SiCl3_ads → SiCl2_ads + Cl_ads on silicon-terminated tetragonal MoSi2(112)
functional: harmonic transition-state theory on r2SCAN+rVV10//rev-vdW-DF2
remark: the same calculation in rev-vdW-DF2 missed its lab check on barriers
log10 of the rate constant of the forward reaction in s⁻¹ at 200 °C: 9.3
log10 of the rate constant of the forward reaction in s⁻¹ at 300 °C: 9.8
log10 of the rate constant of the forward reaction in s⁻¹ at 400 °C: 10.2
log10(k_rev/s⁻¹) at 300 °C, per site at unit coverages: 6.7

Mo(CO)6* + O* → Mo(CO)5* + CO2* on Mo(110) (4.6 O/nm² precoverage), periodic surface cell of 1.75 square nanometres
functional: harmonic transition-state theory on r2SCAN+rVV10//rev-vdW-DF2
remark: the same calculation in rev-vdW-DF2 missed its lab check on clean surfaces' barriers; the barrier may be too high, as the path starts above the reactants' lowest state; may be too fast, as any rise to the separated fragments isn't counted
log10(kf/s⁻¹) at 200 °C, per site at unit coverages: -8.1
log10(kf/s⁻¹) at 300 °C, per site at unit coverages: -4.5
log10(kf/s⁻¹) at 400 °C, per site at unit coverages: -2.0

reaction Sc(N(CH3)2)* + H* → Sc* + HN(CH3)2* on Al/Sc-terminated Al3Sc(111)
functional: harmonic transition-state theory on rev-vdW-DF2
remark: this method missed its lab check on barriers; the saddle is only one stage's, and another may be higher; DFT didn't follow the whole path
log10(kf/s⁻¹) at 200 °C, per site at unit coverages: 0.9
log10(kf/s⁻¹) at 300 °C, per site at unit coverages: 3.2
log10(kf/s⁻¹) at 400 °C, per site at unit coverages: 4.9
log10(k_rev/s⁻¹) at 300 °C, per site at unit coverages: 12.9

reaction Co(CH3NC(CH3)NCH2)(Me-amd)* → Co(Me-amd)* + CH3NC(CH3)NCH2* on Co(0001), Me-amd: N,N'-dimethylacetamidinate
functional: harmonic transition-state theory on r2SCAN+rVV10//rev-vdW-DF2
remark: the same calculation in rev-vdW-DF2 missed its lab check on barriers; its magnetic state may differ from rev-vdW-DF2's
log10 of the rate constant of the forward reaction in s⁻¹ at 200 °C: 9.1
log10 of the rate constant of the forward reaction in s⁻¹ at 300 °C: 10.0
log10 of the rate constant of the forward reaction in s⁻¹ at 400 °C: 10.7
log10(k_rev/s⁻¹) at 300 °C, per site at unit coverages: 5.3

surface reaction cyclo[CH2CH2CH2CH2CH2CH2CH2CH](ads) → cyclo[CH2CH2CH2CH2CH2CH2CHCH](ads) + H(ads) on PtSi(011) (Si termination, b < a < c setting)
functional: harmonic transition-state theory on RPBE//rev-vdW-DF2
log10 of the rate constant of the forward reaction in s⁻¹ at 200 °C: -0.7
log10 of the rate constant of the forward reaction in s⁻¹ at 300 °C: 1.7
log10 of the rate constant of the forward reaction in s⁻¹ at 400 °C: 3.4
log10(k_rev/s⁻¹) at 300 °C, per site at unit coverages: -1.4

elementary step *Ti(NH)F2 → *Ti(HF)NF on the N/Ti-terminated (100) surface of TiN
functional: harmonic transition-state theory on rev-vdW-DF2
remark: this method missed its lab check on barriers
log10 of the rate constant of the forward reaction in s⁻¹ at 200 °C: -17.0
log10 of the rate constant of the forward reaction in s⁻¹ at 300 °C: -11.7
log10 of the rate constant of the forward reaction in s⁻¹ at 400 °C: -8.0
log10(k_rev/s⁻¹) at 300 °C: 11.5

dissociation of adsorbed CH3CHCH2 into adsorbed CH3CHCH and H on Ru(0001)
functional: harmonic transition-state theory on r2SCAN+rVV10//rev-vdW-DF2
remark: the same calculation in rev-vdW-DF2 missed its lab check on barriers
log10 of the rate constant of the forward reaction in s⁻¹ at 200 °C: 11.6
log10 of the rate constant of the forward reaction in s⁻¹ at 300 °C: 11.9
log10 of the rate constant of the forward reaction in s⁻¹ at 400 °C: 12.1
log10(k_rev/s⁻¹) at 300 °C, per site at unit coverages: 7.4
reactive sticking coefficient at 300 °C (log10): 0.0

reaction N(CH3)2* + NH3* → HN(CH3)2* + NH2* on N-terminated ε-TaN(10-11)
functional: harmonic transition-state theory on rev-vdW-DF2
remark: this method missed its lab check on barriers
log10(kf/s⁻¹) at 200 °C, per site at unit coverages: 1.5
log10(kf/s⁻¹) at 300 °C, per site at unit coverages: 3.3
log10(kf/s⁻¹) at 400 °C, per site at unit coverages: 4.6
log10(k_rev/s⁻¹) at 300 °C, per site at unit coverages: 1.3

reaction NH2* → NH* + H* on Si-terminated ZrSi2(021) (axes c < a < b)
functional: harmonic transition-state theory on r2SCAN+rVV10//rev-vdW-DF2
remark: the same calculation in rev-vdW-DF2 missed its lab check on barriers
log10 of the rate constant of the forward reaction in s⁻¹ at 200 °C: -0.5
log10 of the rate constant of the forward reaction in s⁻¹ at 300 °C: 1.9
log10 of the rate constant of the forward reaction in s⁻¹ at 400 °C: 3.5
log10(k_rev/s⁻¹) at 300 °C, per site at unit coverages: 0.6

formation of SiCl* and Me-amd* from SiClN(C(CH3)(NCH3))(CH3)* on the Si-terminated (011) facet of IrSi (indexed with b < a < c), Me-amd: N,N'-dimethylacetamidinate
functional: harmonic transition-state theory on RPBE//rev-vdW-DF2
log10 of the rate constant of the forward reaction in s⁻¹ at 200 °C: 1.1
log10 of the rate constant of the forward reaction in s⁻¹ at 300 °C: 3.1
log10 of the rate constant of the forward reaction in s⁻¹ at 400 °C: 4.5
log10(k_rev/s⁻¹) at 300 °C, per site at unit coverages: 4.2

reaction Co(acac)* → Co* + acac* on Al/Co-terminated CoAl(110), acac: acetylacetonate
functional: harmonic transition-state theory on r2SCAN+rVV10//rev-vdW-DF2
remark: the same calculation in rev-vdW-DF2 missed its lab check on barriers; the energy of spin polarization is rev-vdW-DF2's; the program warned about an electronic state; may be too high, as its change with spin is borrowed; DFT didn't follow the whole path; the slab's lower magnetic state isn't used
log10 of the rate constant of the forward reaction in s⁻¹ at 200 °C: 0.7
log10 of the rate constant of the forward reaction in s⁻¹ at 300 °C: 3.0
log10 of the rate constant of the forward reaction in s⁻¹ at 400 °C: 4.6
log10(k_rev/s⁻¹) at 300 °C, per site at unit coverages: 4.2

the reaction Ni(Cp)* + H* → Ni* + CpH* on Ni(111)
functional: harmonic transition-state theory on optB88-vdW//rev-vdW-DF2
remark: the same calculation in rev-vdW-DF2 missed its lab check on barriers; a lower path, on which other bonds change too, may exist; only an estimate, as no saddle converged
log10(kf/s⁻¹) at 200 °C, per site at unit coverages: -2.1
log10(kf/s⁻¹) at 300 °C, per site at unit coverages: 0.4
log10(kf/s⁻¹) at 400 °C, per site at unit coverages: 2.1
log10(k_rev/s⁻¹) at 300 °C, per site at unit coverages: 8.4